Task: estimate the LDA result for a neutral vacant indium site (VIn) in cubic ScIr₂In (Fm3̄m) (32-atom cell, μi = μi(pure element)) (remark: doubtful: it includes the strain energy of another functional's geometry).
Answer: formation energy 3.94 eV

Task: estimate the r²SCAN+rVV10 result for hexagonal Pt₃In(0001) (P6₃/mmc) (slab thickness = 9.2 Å).
Answer: surface energy σ 1.79 J/m2

Task: estimate the r2SCAN result for a neutral La vacancy (9-fold site) in La8Ge5Te (I-4) (28-atom cell).
Answer: average nearest-neighbor outward relaxation at the defect site -0.008 Å and largest displacement of a host atom 0.459 Å

Q: What does HSE06+D3 give for an ultrathin sheet of orthorhombic WSSe (Pnnm) (layer count 2)?
A: The ionization energy is 5.56 eV.

Task: estimate the r2SCAN result for a neutral native scandium interstitial (Scᵢ) in orthorhombic Sc₂Ni₅Cu₅ (Pmmm) (24-site supercell).
Answer: near-Fermi-level density of states (DOS, window half-width ≈ 0.4 eV) 0.654 states/eV per atom

Q: What does TM give for chlorine on the selenium site (ClSe) (site 2 of 4) in trigonal TaWSe₂Te₂ (P3m1) (1-in-12 replacement)?
A: The near-Fermi-level density of states (DOS, window half-width ≈ 0.4 eV) is 0.403 states/eV per atom.

Task: estimate the PBEsol result for RhNiCuGa (F-43m).
Answer: C44 112.5 GPa, Poisson's ratio νH in the Hill approximation 0.350, longitudinal sound velocity vl (polycrystalline) 5.429 km s⁻¹, polycrystalline transverse sound velocity 2.610 km s⁻¹ and θD^el 379.9 K

Task: estimate the PBEsol result for monoclinic GdGaO₃ (C2/m).
Answer: maximum atom-resolved spin moment 6.774 μB

Q: What does PBEsol+DMFT give for rhombohedral Fe₆Co(112̄0) (R3̄) (slab thickness = 5.2 Å)?
A: The largest lasting magnetic moment of any d shell in the paramagnetic regime is 2.519 μB and the largest unscreened (instantaneous) d-shell local moment is 2.746 μB.

Task: estimate the rVV10 result for an ultrathin sheet of monoclinic AgNCO (P2₁/m) (number of layers: 1).
Answer: energy of cleavage 0.61 J/m2

Q: What does PBEsol give for monoclinic In₂V₂O₇(110) (C2/m) (slab thickness = 10.3 Å)?
A: The net magnetization is 0.00 μB per atom.

Task: estimate the r²SCAN+SOC result for tin on the aluminum site (SnAl) in tetragonal CoGa₄Al (I4/mcm) (1-in-4 replacement) (remark: doubtful: it includes the strain energy of another functional's geometry).
Answer: ΔE_sub 0.98 eV